{"formula": "orthorhombic antipolar HfO2 (space group No. 61, Pbca) containing yttrium on 6.25% of its cation sites and charge-balancing oxygen vacancies on 1.56% of its O sites", "case": "lattice-matched to the polar phase's (111) plane under -2% biaxial strain, own minimum-energy orientation, cation disorder from a single Hf30Y2O63 SQS", "xc": "r²SCAN+rVV10", "mean Bader charge on Y atoms [e]": 2.24, "mean Bader charge on Hf atoms [e]": 2.72, "mean Bader charge on O atoms [e]": -1.37}
{"formula": "polar orthorhombic (Pca21) HfO2 with Y on 12.5% of the cation sites and compensating vacancies on 3.12% of the O sites", "case": "(001) film, εxx = εyy = +2%, single SQS cell (Hf28Y4O62)", "xc": "r²SCAN+rVV10", "mean Bader charge on Y atoms [e]": 2.25, "mean Bader charge on Hf atoms [e]": 2.73, "mean Bader charge on O atoms [e]": -1.38}